With r2SCAN meta-GGA, we obtain for a Zn atom (bonded to 5 O; to 4 O without the defect; 3.96 Å from the defect) at an O vacancy holding two H (charge 0; as two H on metals; the missing O was bonded to 2 Ga and 1 Zn; nearest metals Ga at 1.8 Å, Ga at 2.1 Å, Zn at 2.1 Å, Ga at 3.5 Å and Zn at 3.7 Å) in gallium zinc oxide (amorphous, 1 Ga per 1 Zn) (remark: such values missed their lab check; a learned potential made the glass) a ⁶⁷Zn quadrupole coupling constant (C_Q) of 20.6 MHz and a η_Q of 0.67.